Calculated properties

Pd2Te3 (R-3c) by r2SCAN => formation enthalpy -0.30 eV atom⁻¹